Relaxed structures from a DFT study of SiH2(NHtBu)2 adsorbed on bare GaN(10-10)

They can include metastable forms and reference structures, such as a clean host or a free molecule. Learned potentials proposed many of the starting structures, and made any amorphous part.

A slab (C8Ga88H22N90Si), relaxed in r2SCAN+rVV10 with the first 88 atoms held:
209
Lattice="14.069 0 0 -4.8031 12.853 0 0 0 33" pbc="T T F"
N 3.445 1.013 5
N 9.403 2.182 5
N 1.293 3.35 5
N 7.251 4.519 5
N -0.86 5.687 5
N 5.099 6.856 5
N 11.057 8.024 5
N 2.946 9.193 5
N 8.905 10.361 5
N 0.794 11.529 5
N 6.753 12.698 5
Ga 12.874 1.059 5.248
Ga 4.763 2.227 5.248
Ga 10.721 3.396 5.248
Ga 2.611 4.564 5.248
Ga 8.569 5.732 5.248
Ga 0.458 6.901 5.248
Ga 6.417 8.069 5.248
Ga -1.694 9.238 5.248
Ga 4.264 10.406 5.248
Ga -3.846 11.575 5.248
Ga 2.112 12.743 5.248
Ga 10.024 0.594 5.796
Ga 1.913 1.762 5.796
Ga 7.872 2.93 5.796
Ga -0.239 4.099 5.796
Ga 5.719 5.267 5.796
Ga -2.392 6.436 5.796
Ga 3.567 7.604 5.796
Ga 9.525 8.773 5.796
Ga 1.415 9.941 5.796
Ga 7.373 11.11 5.796
Ga -0.738 12.278 5.796
N 0.483 0.445 5.881
N 6.441 1.613 5.881
N 12.4 2.782 5.881
N 4.289 3.95 5.881
N 10.247 5.119 5.881
N 2.137 6.287 5.881
N 8.095 7.455 5.881
N -0.016 8.624 5.881
N 5.943 9.793 5.881
N -2.168 10.961 5.881
N 3.791 12.129 5.881
N 10.475 1.009 7.729
N 2.364 2.178 7.729
N 8.323 3.346 7.729
N 0.212 4.514 7.729
N 6.17 5.683 7.729
N -1.94 6.851 7.729
N 4.018 8.02 7.729
N 9.976 9.188 7.729
N 1.866 10.357 7.729
N 7.824 11.525 7.729
N -0.287 12.694 7.729
Ga 5.942 1.153 7.779
Ga 11.9 2.322 7.779
Ga 3.789 3.49 7.779
Ga 9.748 4.659 7.779
Ga 1.637 5.827 7.779
Ga 7.595 6.995 7.779
Ga -0.515 8.164 7.779
Ga 5.443 9.332 7.779
Ga -2.667 10.501 7.779
Ga 3.291 11.669 7.779
Ga 9.249 12.838 7.779
N 7.502 0.431 8.649
Ga 2.98 0.585 8.622
N 13.46 1.599 8.649
Ga 8.939 1.754 8.622
N 5.35 2.768 8.649
Ga 0.828 2.922 8.622
N 11.308 3.936 8.649
Ga 6.787 4.091 8.622
N 3.197 5.104 8.649
Ga -1.324 5.259 8.622
N 9.156 6.273 8.649
Ga 4.634 6.428 8.622
N 1.045 7.441 8.649
Ga 10.592 7.596 8.622
N 7.003 8.61 8.649
Ga 2.482 8.765 8.622
N -1.107 9.778 8.649
Ga 8.44 9.933 8.622
N 4.851 10.947 8.649
Ga 0.33 11.101 8.622
N -3.26 12.115 8.649
Ga 6.288 12.27 8.622
N 3.452 1.008 10.479
Ga 12.992 1.165 10.505
N 9.407 2.187 10.476
Ga 4.881 2.334 10.503
N 1.297 3.352 10.478
Ga 10.843 3.508 10.504
N 7.257 4.511 10.489
Ga 2.735 4.675 10.51
N -0.857 5.688 10.48
Ga 8.685 5.845 10.506
N 5.101 6.856 10.484
Ga 0.581 7.014 10.51
N 11.057 8.024 10.479
Ga 6.535 8.182 10.511
N 2.938 9.201 10.487
Ga -1.573 9.348 10.507
N 8.904 10.362 10.479
Ga 4.378 10.516 10.507
N 0.796 11.528 10.475
Ga -3.724 11.683 10.509
N 6.744 12.702 10.484
Ga 2.223 12.845 10.492
Ga 1.89 1.735 11.34
Ga -0.264 4.073 11.345
Ga 11.653 6.415 11.348
Ga 3.538 7.586 11.349
Ga 7.344 11.086 11.342
N 0.461 0.425 11.4
Ga 9.992 0.59 11.369
N 6.436 1.589 11.399
N 12.379 2.76 11.396
Ga 7.868 2.901 11.378
N 4.272 3.925 11.406
N 10.223 5.1 11.396
Ga 5.697 5.24 11.352
N 2.119 6.266 11.402
N 8.071 7.437 11.406
N -0.039 8.601 11.395
Ga 9.501 8.75 11.351
N 5.915 9.777 11.407
Ga 1.369 9.928 11.385
N -2.194 10.935 11.394
N 3.76 12.124 11.406
Ga -0.76 12.234 11.368
N 10.471 1.029 13.242
N 2.377 2.201 13.241
N 0.232 4.53 13.245
N -1.913 6.879 13.243
N 10.008 9.211 13.247
N 7.849 11.542 13.24
N -0.276 12.704 13.217
Ga 0.015 0.004 13.331
Ga 5.916 1.183 13.25
Ga 11.921 2.335 13.315
N 8.342 3.337 13.265
Ga 3.813 3.509 13.337
Ga 9.763 4.683 13.312
N 6.193 5.696 13.258
Ga 1.661 5.852 13.332
Ga 7.621 7.021 13.339
N 4.042 8.04 13.253
Ga -0.485 8.224 13.33
Ga 5.469 9.36 13.342
N 1.872 10.379 13.256
Ga -2.598 10.519 13.333
Ga 3.316 11.652 13.269
Ga 2.858 0.468 13.843
Ga 6.174 12.167 13.849
Ga 0.697 2.805 13.871
Ga 6.67 3.972 13.885
Ga -1.446 5.154 13.858
Ga 4.51 6.315 13.877
Ga 10.477 7.487 13.873
Ga 2.355 8.661 13.872
Ga 8.33 9.821 13.872
N 13.448 1.59 14.134
N 5.351 2.747 14.137
N 11.304 3.935 14.105
N 3.195 5.098 14.135
N 9.157 6.27 14.134
N 1.042 7.438 14.126
N 7.004 8.614 14.138
N -1.079 9.795 14.135
N 4.844 10.965 14.133
N -3.257 12.107 14.129
N 7.461 0.409 14.157
Ga 8.929 1.74 14.152
Ga 0.278 11.071 14.171
Si 7.273 0.221 15.902
N 0.811 11.959 15.899
H 0.109 12.701 15.944
H 8.643 4.225 15.987
N 8.965 1.438 16.081
H 9.719 0.766 16.235
H 0.849 9.196 16.207
H 10.924 3.293 16.32
H -1.329 10.365 16.399
H 3.25 11.998 16.548
H 6.525 1.268 16.629
H 7.204 3.367 16.639
C 8.237 3.67 16.839
H 2.362 9.969 16.773
C 1.303 9.806 16.994
C 0.563 11.132 17.147
C 9.108 2.459 17.168
C 10.571 2.883 17.268
C -0.939 10.882 17.278
H -1.477 11.827 17.398
H 11.2 2.027 17.536
H 8.221 4.362 17.683
H 1.24 9.231 17.92
H 10.693 3.641 18.047
H -1.137 10.273 18.163
C 1.035 11.869 18.405
H 2.116 12.006 18.433
H 7.61 1.594 18.504
C 8.673 1.835 18.498
H 0.557 12.847 18.488
H 9.238 0.92 18.693
H 8.869 2.53 19.316
H 0.753 11.284 19.283

A slab (C8Ga88H22N90Si), relaxed in r2SCAN+rVV10 with the first 88 atoms held:
209
Lattice="14.069 0 0 -4.8031 12.853 0 0 0 33" pbc="T T F"
N 3.445 1.013 5
N 9.403 2.182 5
N 1.293 3.35 5
N 7.251 4.519 5
N -0.86 5.687 5
N 5.099 6.856 5
N 11.057 8.024 5
N 2.946 9.193 5
N 8.905 10.361 5
N 0.794 11.529 5
N 6.753 12.698 5
Ga 12.874 1.059 5.248
Ga 4.763 2.227 5.248
Ga 10.721 3.396 5.248
Ga 2.611 4.564 5.248
Ga 8.569 5.732 5.248
Ga 0.458 6.901 5.248
Ga 6.417 8.069 5.248
Ga -1.694 9.238 5.248
Ga 4.264 10.406 5.248
Ga -3.846 11.575 5.248
Ga 2.112 12.743 5.248
Ga 10.024 0.594 5.796
Ga 1.913 1.762 5.796
Ga 7.872 2.93 5.796
Ga -0.239 4.099 5.796
Ga 5.719 5.267 5.796
Ga -2.392 6.436 5.796
Ga 3.567 7.604 5.796
Ga 9.525 8.773 5.796
Ga 1.415 9.941 5.796
Ga 7.373 11.11 5.796
Ga -0.738 12.278 5.796
N 0.483 0.445 5.881
N 6.441 1.613 5.881
N 12.4 2.782 5.881
N 4.289 3.95 5.881
N 10.247 5.119 5.881
N 2.137 6.287 5.881
N 8.095 7.455 5.881
N -0.016 8.624 5.881
N 5.943 9.793 5.881
N -2.168 10.961 5.881
N 3.791 12.129 5.881
N 10.475 1.009 7.729
N 2.364 2.178 7.729
N 8.323 3.346 7.729
N 0.212 4.514 7.729
N 6.17 5.683 7.729
N -1.94 6.851 7.729
N 4.018 8.02 7.729
N 9.976 9.188 7.729
N 1.866 10.357 7.729
N 7.824 11.525 7.729
N -0.287 12.694 7.729
Ga 5.942 1.153 7.779
Ga 11.9 2.322 7.779
Ga 3.789 3.49 7.779
Ga 9.748 4.659 7.779
Ga 1.637 5.827 7.779
Ga 7.595 6.995 7.779
Ga -0.515 8.164 7.779
Ga 5.443 9.332 7.779
Ga -2.667 10.501 7.779
Ga 3.291 11.669 7.779
Ga 9.249 12.838 7.779
N 7.502 0.431 8.649
Ga 2.98 0.585 8.622
N 13.46 1.599 8.649
Ga 8.939 1.754 8.622
N 5.35 2.768 8.649
Ga 0.828 2.922 8.622
N 11.308 3.936 8.649
Ga 6.787 4.091 8.622
N 3.197 5.104 8.649
Ga -1.324 5.259 8.622
N 9.156 6.273 8.649
Ga 4.634 6.428 8.622
N 1.045 7.441 8.649
Ga 10.592 7.596 8.622
N 7.003 8.61 8.649
Ga 2.482 8.765 8.622
N -1.107 9.778 8.649
Ga 8.44 9.933 8.622
N 4.851 10.947 8.649
Ga 0.33 11.101 8.622
N -3.26 12.115 8.649
Ga 6.288 12.27 8.622
Ga 7.038 0.005 10.502
N 3.448 1.009 10.485
Ga 13 1.167 10.511
N 9.408 2.18 10.479
Ga 4.878 2.342 10.504
N 1.291 3.354 10.485
Ga 10.845 3.509 10.509
N 7.25 4.521 10.477
Ga 2.727 4.676 10.509
N -0.871 5.697 10.487
Ga 8.692 5.845 10.509
N 5.098 6.858 10.477
Ga 0.567 7.008 10.505
N 11.058 8.021 10.474
Ga 6.543 8.18 10.508
N 2.937 9.2 10.486
Ga -1.588 9.338 10.494
N 8.915 10.351 10.48
Ga 4.386 10.514 10.504
N 0.798 11.537 10.476
Ga -3.726 11.675 10.51
N 6.761 12.696 10.48
Ga 10.005 0.569 11.344
Ga 1.887 1.739 11.348
Ga 7.852 2.914 11.345
Ga 5.695 5.246 11.349
Ga 3.54 7.58 11.336
Ga 7.358 11.079 11.346
N 0.47 0.417 11.409
N 6.42 1.6 11.39
N 12.383 2.757 11.402
N 4.263 3.933 11.407
Ga -0.274 4.084 11.353
N 10.222 5.091 11.392
N 2.109 6.273 11.406
Ga 11.625 6.423 11.396
N 8.068 7.432 11.391
N -0.045 8.62 11.41
Ga 9.509 8.725 11.383
N 5.921 9.775 11.398
Ga 1.381 9.939 11.362
N -2.171 10.929 11.42
N 3.771 12.111 11.393
Ga -0.75 12.251 11.363
N 10.496 1.02 13.246
N 8.346 3.364 13.237
N 6.191 5.707 13.239
N 4.046 8.039 13.234
N 9.995 9.185 13.228
N 1.871 10.389 13.249
N 7.845 11.54 13.249
N -0.268 12.716 13.239
Ga 5.966 1.2 13.299
N 2.385 2.202 13.254
Ga 11.924 2.347 13.334
Ga 3.818 3.521 13.34
N 0.228 4.54 13.259
Ga 9.774 4.714 13.331
Ga 1.663 5.846 13.33
N -1.949 6.872 13.254
Ga 7.66 7.012 13.331
Ga -0.508 8.131 13.26
Ga 5.484 9.354 13.327
Ga -2.696 10.512 13.286
Ga 3.328 11.694 13.309
Ga -4.792 12.85 13.342
Ga 2.379 8.668 13.832
Ga 2.856 0.478 13.866
Ga 8.819 1.647 13.86
Ga 0.698 2.814 13.875
Ga 6.679 3.992 13.876
Ga -1.465 5.163 13.891
Ga 4.522 6.318 13.87
Ga 8.335 9.805 13.865
Ga 6.168 12.149 13.875
N 7.493 0.429 14.107
N 13.461 1.589 14.135
N 5.355 2.773 14.14
N 11.299 3.926 14.126
N 3.194 5.112 14.146
N 9.157 6.268 14.124
N 1.049 7.463 14.12
N 7.005 8.602 14.124
N 4.842 10.938 14.135
Ga 0.331 11.136 14.091
N -3.247 12.096 14.146
N -1.094 9.769 14.184
Ga 10.51 7.546 14.262
H 10.973 8.091 15.656
H 4.418 0.857 15.892
H 0.25 7.812 15.855
Si -1.081 9.659 15.926
N 0.272 10.955 16.113
H 6.785 0.157 16.296
H -0.346 5.588 16.311
H -2.077 6.062 16.406
H 1.099 10.406 16.354
N -0.413 8.228 16.525
H -1.748 12.684 16.495
H -2.248 10.193 16.64
C 4.03 0.27 16.734
C -1.149 5.943 16.971
C 0.23 12.055 17.154
C 1.628 12.65 17.265
H 3.88 0.977 17.552
C -0.732 7.28 17.601
H 2.336 11.902 17.635
H -1.317 5.171 17.725
H 1.348 6.702 17.81
H -2.768 7.963 17.897
H 6.424 0.629 17.972
C 0.531 7.062 18.44
C -1.858 7.811 18.478
H -1.216 11.1 18.483
C -0.183 11.449 18.497
H 0.466 10.609 18.757
H 0.844 8 18.904
H -1.572 8.757 18.944
H 0.356 6.326 19.229
H -2.075 7.098 19.274
H -0.091 12.202 19.281

The free adsorbate (C8H22N2Si), relaxed in r2SCAN+rVV10:
33
C8H22N2Si
Si 0.005 -0.003 0.594
H -0.606 1.021 1.49
H 0.616 -1.021 1.498
C 2.637 1.866 1.189
C 1.87 2.048 -0.126
C 2.86 2.264 -1.267
C 0.946 3.263 -0.021
N 1.072 0.849 -0.444
H 3.242 2.746 1.417
H 1.944 1.712 2.02
H 3.296 0.998 1.13
H 2.33 2.384 -2.215
H 3.459 3.159 -1.094
H 3.541 1.413 -1.354
H 1.52 4.165 0.205
H 0.21 3.123 0.771
H 0.413 3.412 -0.961
H 1.492 0.289 -1.172
C -0.959 -3.274 0.005
C -1.87 -2.049 -0.111
C -2.632 -1.847 1.204
C -2.864 -2.264 -1.248
N -1.059 -0.863 -0.44
H -0.429 -3.438 -0.935
H -0.219 -3.134 0.793
H -1.542 -4.167 0.24
H -1.936 -1.693 2.033
H -3.281 -0.972 1.138
H -3.246 -2.719 1.442
H -2.338 -2.399 -2.195
H -3.536 -1.407 -1.341
H -3.473 -3.152 -1.065
H -1.465 -0.311 -1.182
